compound & symmetry & system & functional & remark & result & observed \\
\hline
Os$_{3}$As$_{2}$S$_{4}$ & P2$_{1}$, no. 4 & - & r²SCAN & - & compression modulus 174 GPa & - \\
PbZnTeO$_{6}$ & P321, no. 150 & - & r²SCAN & - & cell volume per atom 12 Å^3/atom & - \\
Pb$_{3}$BiRu$_{4}$O$_{14}$ & C2, no. 5 & - & r²SCAN & the magnetic order is undecided & largest atomic magnetic moment 0.93 μ_B; magnetization 0.00 T; Fermi-level spin polarization magnitude 0.00 % & - \\
SnH$_{6}$C$_{2}$P$_{2}$O$_{6}$ & P6$_{3}$, no. 173 & - & r2SCAN+rVV10 & - & shear modulus of elasticity 9 GPa; Young's modulus 23 GPa & - \\
Ta6In3C4 & P-6m2 & - & GGA-PBEsol & - & magnetization M 0.0 μ_B/atom & - \\
Hf$_{9}$C$_{6}$Sb$_{2}$ & C2/m, no. 12 & interstitial He atom (He$_{\mathrm{i}}$) & r²SCAN & - & single-atom helium binding energy in the host -0.51 eV; relaxation volume Ω$_{rel}$ of an interstitial helium atom -0.2 Å³; He-induced change in net cell magnetic moment (one atom added) -0.74 μ_B & - \\
(331) ZB gallium arsenide surface & - & - & r2SCAN+rVV10 & may be polar & specific surface energy 1.1 J/m2 & GaAs (zinc-blende, F-43m): surface energy 0.86 J/m² ((110) face) \\
CdInAsTe & R3m, no. 160 & - & HSE & - & calculated min. direct gap 0.38 eV; calculated band gap with SOC 0.14 eV & - \\